DFT results

| compound | space group | system | theory | remark | surface energy σ [J m⁻²] |
|---|---|---|---|---|---|
| YPd6Si4 | P-6m2 | (10-10) slab | r²SCAN | - | 1.37 |
| AgC4N3 | Ima2 | (0 3 1) slab | r2SCAN+rVV10 | perhaps lowered by a distortion | 0.38 |
| C1b MnAuSn | - | (3 1 1) slab | r²SCAN | - | 1.08 |
| ScPd2Sn2 | Pmmn | (1 1 3) slab | r²SCAN | - | 1.06 |
| Li2CuIn2 | R-3m | (01-15) slab | r²SCAN | - | 0.65 |
| Ca3Ti2O7 | Cmc2_1 | (1 1 0) slab | r²SCAN | - | 1.08 |
| Ba3Ag4Sn4 | Immm | (1 0 0) slab | r²SCAN | - | 0.57 |
| MAX-phase V2GaN | - | (10-13) slab | r²SCAN | - | 1.98 |
| AgCuInAlTe4 | I-4 | (1 1 0) slab | r2SCAN+rVV10 | - | 0.68 |
| Ca2Pt3Sn5 | Pnma | (0 0 1) slab | r²SCAN | - | 0.80 |
| Sc2Mn3Ir | C2/m | (1 1 0) slab | r²SCAN | - | 1.87 |
| Ga16Sn7OsO32 | Cm | (1 3 -1) slab | r²SCAN | may be polar | 0.88 |
| BiZr4Te3 | P-6m2 | (11-20) slab | r2SCAN+D4 | - | 1.11 |
| Cu4TiTe4 | R3m | (02-21) slab | r²SCAN | - | 0.40 |
| HoGaGe | P6_3/mmc | (20-23) slab | r²SCAN | perhaps lowered by a distortion | 0.76 |
| PrEuRuH6 | F-43m | (2 1 1) slab | r²SCAN | - | 0.91 |
| Nb5In | C2/m | (3 1 0) slab | r²SCAN | - | 1.95 |
| Ba3SrRu2O9 | C2/c | (021) surface | r2SCAN+rVV10 | may be polar | 1.15 |
| Zr3ZnN | Cmcm | (010) surface | LDA | - | 1.92 |
| Gd2Ti2O7 | Fd-3m | (1 1 0) slab | r²SCAN | - | 1.05 |
| Pt2PdSi | Pnma | (0 1 1) slab | r²SCAN | - | 1.48 |
| ScVGe | I4/mmm | (0 0 1) slab | PBEsol | - | 1.06 |
| CaZn11 | I4_1/amd | (4 1 1) slab | r²SCAN | - | 1.18 |
| SmAuCd | P-62m | (30-32) slab | r²SCAN | - | 1.07 |
| Ba2ErO3Cl | P4/nmm | (0 0 1) slab | r²SCAN | - | 0.17 |
| Re3Pd | P6_3/mmc | (21-30) slab | r²SCAN | - | 2.97 |
| InAl2N3 | P63mc | (21-30) surface | r²SCAN | - | 1.68 |
| Pt5B2 | C2/c | (100) surface | r2SCAN+rVV10 | - | 1.87 |
| SrO3 | Aea2 | (010) surface | r²SCAN | - | 0.58 |
| Ba5Rh14B10 | Fmmm | (1 1 5) slab | r²SCAN | - | 1.20 |
| Zr2CoP | P2_1/m | (0 1 2) slab | r2SCAN+rVV10 | - | 1.89 |
| HfZr2 | P6/mmm | (0001) slab | r²SCAN | - | 2.10 |